Calculations on the V_O–Ag_Zn complex in zinc oxide (ZnO) (charge +2, spin 1/2, about Cs symmetry, nucleus: Zn with 4 O at 1.95 to 2.00 Å, 3.07 Å from the atom with the most spin, mean of 2 alike) with HSE06 (remark: the isotropic part lacks core polarization) yield a zinc-67 hyperfine interaction along the principal axis of weakest coupling of -4.33 MHz, a zinc-67 hyperfine interaction along the principal axis of intermediate coupling strength of -6.64 MHz and a ⁶⁷Zn HFC tensor eigenvalue of greatest magnitude of -7.09 MHz.